Crystal; System; Theory; Remark; Reaction energy including product desorption [eV]
amorphous Si3N4 surface with 4.3 NH2 nm⁻² and 4.3 NH nm⁻²; "reaction C2H5S2* + H* → ethanedithiol at a full inhibitor layer of 1,2-ethanedithiol (bound by ethanedithiol + NH2* → C2H5S2* + NH3; 3.4 per nm²), simulation cell cross-section 1.16 nm²"; HSE06-D3(BJ)//r2SCAN+rVV10; "r2SCAN+rVV10 missed its lab check on layers' densities and losses; its edge-sharing tetrahedra may be unusually reactive; one patch of a glass that a learned potential made; the reference surface relaxed to a lower form; the slab has a lower form"; 3.74